{"formula": "(001) SnF4", "case": "ligand transfer F* + Ga(CH3)3 → CH3* + GaF(CH3)2, which hands CH3 to a top Sn atom (originally bonded to 6 F), A = 1.65 nm² per surface cell", "xc": "r2SCAN+rVV10", "Bader charge of the reacting Sn atom at the transition state [e]": 2.80, "Bader charge of the reacting F atom at the transition state [e]": -0.71, "Bader charge of the reacting Ga atom at the transition state [e]": 1.38, "Bader charge of the reacting C atom at the transition state [e]": -0.48}